Simulation summary

orthorhombic ordered InAs0.75P0.25 (#25), Mn at an interstitial site; r2SCAN+rVV10; net spin moment change of the simulation cell after inserting one manganese atom: 4.93 μ_B